Simulation summary

With HSE06 on r2SCAN geometries, we obtain for a Ga atom (bonded to 4 O at 1.79 to 1.88 Å) in InGaZnO4 in the amorphous state (non-defective cell, melt-quench realization 1) (remark: such values missed their lab check; a learned potential made the glass; the sign means little, as η is near 1) a quadrupole coupling C_Q of ⁷¹Ga of -22.2 MHz.